Computed values

HSE06 gives tetragonal ThZnAsN [No. 129] a calculated direct band gap of 1.05 eV and a calculated Eg (with SOC) of 0.89 eV.
r²SCAN predicts that orthorhombic CsSi₂₁As₃ [No. 65] (spin polarization neglected) has a mean atomic volume of 22.4 Å^3/atom.
r²SCAN predicts that hexagonal YHfOs₄ [No. 186] (spin polarization neglected) has a mean atomic volume of 17.2 Å^3/atom.
r²SCAN gives the (010) surface of MgNi2O3(O2) [Cmcm] a surface energy per unit area of 0.42 J m-2.